Computed values

ordered Si₀.₅Ge₀.₅ (No. 216), primary Ge recoil, single 18.8 eV recoil along [0.17 -1 0.01] in a 144-atom cell at 0 K, 4-fold Si coordination, launched 48° from the vector to a bonded neighbour, initial line of flight passing 1.6 Å from the Si atom 4.3 Å ahead | RPBE on r2SCAN geometries (remark: not checked against measurements) | E_stored (relaxed defect configuration) 5.50 eV
HfO₂, primary O recoil, monoclinic baddeleyite, a < b < c, β = 99°, PKA coordinated by 4 Hf, 192-atom supercell at 0 K, recoil direction about 3° from [1̄00] and 43° from the direction to a bonded neighbor, impact parameter 1.2 Å to the O atom 2.2 Å ahead, single trajectory at a PKA energy of 20.6 eV | HSE06 on r2SCAN geometries (remark: not checked against measurements) | E_stored (relaxed defect configuration) 5.42 eV
Si₃N₄, primary N recoil, β-Si₃N₄ structure, PKA off the threefold axes with 3 Si neighbors, 182-atom supercell, 0 K, recoil direction ~3° from [112̄0] and 60° from the direction to a bonded neighbor, impact parameter 1.4 Å with the N atom 2.5 Å ahead | r2SCAN molecular dynamics (remark: not checked against measurements) | total formation energy of the relaxed defects left by a recoil of 24.8 eV 10.14 eV
C (No. 227), primary C recoil, single 56.3 eV recoil along [-1 -0.48 0.9] in a 184-atom cell at 0 K, 4-fold C coordination, launched 16° from the vector to a bonded neighbour, initial line of flight passing 0.4 Å from the C atom 1.5 Å ahead | PBEsol on r2SCAN geometries (remark: not checked against measurements; run without spin, though a magnetic state lies lower) | E_stored (relaxed defect configuration) 15.77 eV
MoS₂, primary Mo recoil, 2H polytype, bonded to 6 S, 150-atom cell at 0 K, at r2SCAN+rVV10's lattice, kicked about 3° off the line of one of its bonds, towards that neighbour, 3° from pointing at a bonded neighbour, 130° from the c axis, on a line that passes 0.1 Å from the S atom 2.4 Å ahead, one trajectory after a recoil of 17.2 eV | HSE06 on r2SCAN geometries (remark: not checked against measurements) | E_stored (relaxed defect configuration) 11.44 eV
SiC (No. 186), primary Si recoil, 4H polytype, PKA on one of the inequivalent sites with 4 C nearest neighbors, 192-atom supercell at 0 K, recoil along [0.83 -1 0.17 -0.06], 51° from the direction to a bonded neighbor, impact parameter 0.6 Å with the C atom 3.6 Å ahead | r2SCAN molecular dynamics (remark: not checked against measurements) | total formation energy of the relaxed defects left by a recoil of 51.4 eV 10.58 eV
Ge (No. 227), primary Ge recoil, single 13.1 eV recoil along [-1 -0.48 0.9] in a 144-atom cell at 0 K, 4-fold Ge coordination, launched 16° from the vector to a bonded neighbour, initial line of flight passing 0.7 Å from the Ge atom 2.4 Å ahead | r²SCAN (remark: not checked against measurements) | E_stored (relaxed defect configuration) 6.19 eV
AlN (No. 186), primary N recoil, wurtzite, PKA bonded to 4 Al, 192-atom supercell at 0 K, recoil direction [-0.79 -0.21 1 -0.34], 40° from the direction to a bonded neighbor, impact parameter 1.2 Å with the Al atom 1.5 Å ahead, single trajectory at a PKA energy of 29.7 eV | RPBE on r2SCAN geometries (remark: not checked against measurements) | E_stored (relaxed defect configuration) 8.95 eV